DFT results

* ZrTi3Si4 (Pm, monoclinic): r²SCAN E_form -0.82 eV atom⁻¹
* Ta2WCr (P4/mmm, tetragonal): r²SCAN E_form 0.02 eV atom⁻¹
* IrZnSn (P4/nmm, tetragonal): r²SCAN E_form -0.23 eV atom⁻¹
* Zn3InSb3 (R-3): r2SCAN+rVV10 E_form 0.00 eV atom⁻¹
* TiCoB (Pnma, orthorhombic): r²SCAN E_form -0.62 eV atom⁻¹
* Fe4Co5 (I4/mmm): r²SCAN E_form -0.14 eV atom⁻¹
* C16H11BrI2Te (P-1, triclinic): r2SCAN+rVV10 E_form 0.06 eV atom⁻¹
* Zr2Pt9Ge (P4/mmm, tetragonal): r²SCAN E_form -0.81 eV atom⁻¹
* InZrSe2 (P-3m1): r2SCAN+rVV10 E_form -1.13 eV atom⁻¹
* Mg3PdAg2 (P4/mmm, tetragonal): r²SCAN E_form -0.38 eV atom⁻¹
* Ti5Pd9P7 (Amm2): r²SCAN E_form -0.86 eV atom⁻¹
* PbGaSbO6 (P-31c, trigonal): r²SCAN E_form -1.50 eV atom⁻¹